Simulation summary

NaSn2 [C2/m], neutral Sn vacancy (site 5 of 5), 24-atom cell / r²SCAN+SOC / density of states within about 0.4 eV of the Fermi level: 0.232 states/eV per atom